DFT results

Within DFT (r2SCAN), trigonal Zn5S4Te (P3m1, trigonal) is found to have an enthalpy of formation of -0.85 eV per atom.